Simulation summary

HfCo$_{2}$Si$_{2}$ (space group #69) by r²SCAN → lattice parameter a 5.232 Å, lattice parameter b 5.233 Å, lattice parameter c 9.547 Å, density 8.959 g/cm³, mean nearest-neighbour (NN) spacing 2.347 Å, average distance d$_{avg}$ from Si to the 5 nearest atoms 2.240 Å